Simulation summary

When a slab model of the orthorhombic Pca21 HfO<sub>2</sub> (111) surface (free-standing, 2 cation layers) (P ∥ c, 4 H<sub>2</sub>O(ads) per face and 1 H⁺ transferred (+ face → − face) per 45 Å² cell) is calculated with one-shot HSE06 on r2SCAN+rVV10 orbitals and geometries (remark: this method missed its lab check; some molecules are loosely bound and turn easily; sensitive to the arrangement of H; the k-mesh can miss a band edge), the ionisation energy (from the bulk band edge, polarization's positive face) is 6.88 eV and the ionisation energy (from the bulk band edge, polarization's negative face) is 5.86 eV.
We ran optB86b-vdW on two-layer HfSe<sub>2</sub> with antiparallel alignment and atomic planes ordered AbC AcB from bottom to top (stacking sequence read from the bottom up, capital letters denote anions) (remark: not checked against measurements) and found that its valence band maximum relative to the vacuum above is -5.534 eV and its conduction band minimum relative to the vacuum above is -5.132 eV.
We ran unimolecular rate theory on r2SCAN-D4//PBE0-D3(BJ) on gaseous H2O (10 Pa in N<sub>2</sub> carrier gas at 100 Pa) (remark: the same calculation in ωB97M-V missed its lab check on main-group rates) and found that its log10 of an upper bound on the total one-step unimolecular decomposition rate in s⁻¹ (100 °C) is -58.1, its log10 of an upper bound on the total one-step unimolecular decomposition rate in s⁻¹ (200 °C) is -44.1, its log10 of an upper bound on the total one-step unimolecular decomposition rate in s⁻¹ (300 °C) is -34.9 and its log10 of an upper bound on the total one-step unimolecular decomposition rate in s⁻¹ (400 °C) is -28.5.
When the gas-phase reaction RuCl(CO)<sub>4</sub>⁻ → Ru(CO)<sub>4</sub>⁻ + Cl is calculated with ωB97M-V//ωB97X-D3(BJ) (remark: not checked against measurements; far from the other functionals), the dissociation energy at 0 K is 3.88 eV.
When the band of the bend of CH bonded to two C and Hf (the 6th highest in wavenumber of 6 such; 3 modes per cell) at the reacting site after the step Si-H* + HfCp(NMe2)3 → Si-Hf(C5H5)(NMe2)2* + HNMe2 on Si(100)-(2×1)-H phase with all dimers doubly occupied as H–Si–Si–H (slab model with a cell area of 1.2 nm²) is calculated with r2SCAN+rVV10 (remark: the product may have lower forms), the harmonic wavenumber (intensity-weighted mean) is 812 cm-1 and the harmonic wavenumber with D in place of H is 629 cm-1.
We ran ωB97M-V//r2SCAN+rVV10 on the reaction O-H* + MoO2Cl2 → O-MoO2Cl* + HCl at a full inhibitor layer of CF3COOH (bound by CF3COOH + OH* → C2O2F3* + H2O; 3.6 per nm²) on a-Al<sub>2</sub>O<sub>3</sub> with an OH site density of 7.2 sites/nm² (1.11 nm² periodic slab model) (remark: not checked against measurements; an unconfirmed saddle; one patch of a glass that a learned potential made; the slab has a lower form) and found that its transition-state energy (relative to the separated reactants) is 0.76 eV and its activation barrier (from the adsorbed state) is 1.53 eV.
We ran optB88-vdW//rev-vdW-DF2 on Ta((CH3)3CN)(N(CH3)2)(NH2) adsorbed on N-terminated ε-TaN(10-11) (remark: the same calculation in rev-vdW-DF2 missed its lab check) and found that its formation energy (against Ta(s), CH4(g), NH3(g) and H2(g)) is -0.55 eV.
We ran LAK on r2SCAN geometries on an In atom (with a share of the trapped electrons; neighbours O at 2.15, 2.15 and 2.15 Å; nearest metal Ga at 2.67 Å; 2.5 Å from the defect) at interstitial H (charge -1; as a hydroxyl; nearest metals Ga at 2.4 Å, In at 2.5 Å, Ga at 3.0 Å, In at 3.3 Å and Ga at 3.3 Å) in In-Ga-Zn oxide (amorphous, 1:2:1 metal atomic ratio) (remark: such values missed their lab check, which had only other elements; a learned potential made the glass; metals trap two of the electrons, and in HSE06 such forms are almost never as stable as charge +1; includes a lasting rearrangement of the glass; the sign means little, as η is near 1) and found that its quadrupole coupling C_Q of ¹¹⁵In is -371 MHz and its field-gradient asymmetry η is 0.90.
When V<sub>3</sub>GeN [Cmcm, no. 63] (r2SCAN-relaxed structure, a < c < b) is calculated with LAK (remark: a lower, magnetic state may exist), the ballistic conductance per area (across the (001) plane) is 0.622 ×10¹⁵ S/m², the ballistic conductance per area (across the (100) plane) is 0.584 ×10¹⁵ S/m², the ballistic conductance per area (across the (010) plane) is 0.554 ×10¹⁵ S/m², the ballistic conductance per area (across the (110) plane) is 0.586 ×10¹⁵ S/m², the ballistic conductance per area (across the (101) plane) is 0.626 ×10¹⁵ S/m² and the ballistic conductance per area (across the (011) plane) is 0.649 ×10¹⁵ S/m².
When the dissociation of adsorbed AlCl2F into adsorbed AlClF and Cl on the Al/Ni-terminated NiAl(110) surface is calculated with harmonic transition-state theory on rev-vdW-DF2 (remark: this method missed its lab check on barriers), the log10 of the forward rate constant in s⁻¹ (200 °C) is 9.2, the log10 of the forward rate constant in s⁻¹ (300 °C) is 9.9, the log10 of the forward rate constant in s⁻¹ (400 °C) is 10.3, the log10 of the backward rate constant in s⁻¹ (300 °C, per site at unit coverages) is 11.7 and the log10 of the reaction probability per collision from the gas (300 °C) is 0.0.
We ran r2SCAN on an In atom (neighbours O at 2.04, 2.07, 2.13 and 2.14 Å; nearest metal Ga at 3.05 Å; 2.18 Å from the defect) at an O vacancy (charge +2; the missing O was bonded to 1 In, 1 Ga and 1 Zn; nearest metals Ga at 1.8 Å, Zn at 1.8 Å, In at 2.2 Å, Zn at 2.8 Å and Zn at 3.3 Å) in amorphous InGaZnO<sub>4</sub> with a low mass density of 5.53 g cm⁻³ (remark: not checked against measurements; a learned potential made the glass; without the cell's charged background, about 0.2 eV higher per unit of positive charge; with the core hole its sign may differ) and found that its initial-state In 1s binding-energy shift (relative to its element's mean in the defect-free film) is 0.77 eV and its initial-state In 1s binding-energy shift (relative to the same atom without the defect) is 0.86 eV.
We ran LDA on calcium- and titanium-codoped wurtzite AlN, with 12.5% and 12.5% of cation sites occupied, respectively (fully relaxed, single Al<sub>36</sub>Ca<sub>6</sub>Ti<sub>6</sub>N<sub>48</sub> SQS) (remark: the same calculation in r2SCAN+rVV10 missed its lab check) and found that its electromechanical coupling kt² is 11.5 %.
We ran HSE06 on a H–H defect pair (H<sub>i</sub>–H<sub>i</sub>) in hafnium(IV) silicate [I4<sub>1</sub>/amd, no. 141] (charge -1, spin 1/2, about C2 symmetry, nucleus: O with 1 Si at 1.74 Å and 2 Hf at 2.10 to 2.11 Å, 2.1 Å from the atom with the most spin, mean of 2 alike) (remark: this charge is never the stable one) and found that its principal ¹⁷O hyperfine value (smallest in size) is 7.43 MHz, its principal ¹⁷O hyperfine value (middle in size) is 8.06 MHz, its principal ¹⁷O hyperfine value (largest in size) is -8.85 MHz and its core-polarization part of the isotropic ¹⁷O hyperfine coupling is 3.79 MHz.
We ran DD-PBE0 on HSE06 geometries on an Al–F defect pair (Al<sub>Si</sub>–F<sub>O</sub>) in alpha-quartz silicon(IV) oxide (charge -1, spin 1/2, about C1 symmetry, nucleus: Si with 3 O at 1.63 to 1.65 Å, with the most spin) (remark: this charge is never the stable one; the isotropic part lacks core polarization) and found that its isotropic ²⁹Si hyperfine coupling a is -1257 MHz and its axial ²⁹Si hyperfine coupling b (A∥ = a + 2b) is -52.7 MHz.
We ran transition-state theory on r2SCAN+rVV10 on an isolated Cu adatom on 2 ML of pseudomorphic Ir on Ru(0001) (remark: not checked against measurements; the program warned about an electronic state; the added element's arrangement is assumed) and found that its rate per path of hopping in the easiest direction (25 °C) is 4.4e+09 s⁻¹, its rate per path of hopping in the easiest direction (100 °C) is 1.5e+10 s⁻¹ and its rate per path of hopping in the easiest direction (250 °C) is 6.4e+10 s⁻¹.
When the CHC adlayer on the Mo/Si-terminated (110) surface of tetragonal MoSi<sub>2</sub> (periodic surface cell of 1.25 square nanometres) is calculated with r2SCAN+rVV10//rev-vdW-DF2 (remark: not checked against measurements; the surface itself rearranges), the mean formation energy per adsorbate (5.6 per nm², against CH4(g) and H2(g)) is 3.57 eV, the mean formation energy per adsorbate (6.4 per nm², against CH4(g) and H2(g)) is 3.78 eV and the mean formation energy per adsorbate (8.8 per nm², against CH4(g) and H2(g)) is 4.13 eV.